## ZnO [P63mc], wurtzite structure, in biaxial tension in (11-20), equal strains in the plane, free along its normal
DFT-r2SCAN results
mean in-plane Cauchy stress at a biaxial strain of 0.8%: 1.55 GPa
mean in-plane Cauchy stress at a biaxial strain of 2%: 3.97 GPa
mean in-plane Cauchy stress at a biaxial strain of 4%: 8.40 GPa
mean in-plane Cauchy stress at a biaxial strain of 6%: 12.9 GPa
mean in-plane Cauchy stress at a biaxial strain of 8%: 17.1 GPa
mean in-plane Cauchy stress at a biaxial strain of 10%: 20.8 GPa

## cubic ZrN [Fm$\bar{3}$m, #225], (111) equi-biaxial tensile straining with free Poisson relaxation perpendicular to the plane
DFT-r2SCAN results
mean in-plane Cauchy stress at a biaxial strain of 0.8%: 3.61 GPa
mean in-plane Cauchy stress at a biaxial strain of 2%: 8.78 GPa
mean in-plane Cauchy stress at a biaxial strain of 4%: 17.0 GPa
mean in-plane Cauchy stress at a biaxial strain of 6%: 24.4 GPa
mean in-plane Cauchy stress at a biaxial strain of 8%: 30.8 GPa
mean in-plane Cauchy stress at a biaxial strain of 10%: 36.2 GPa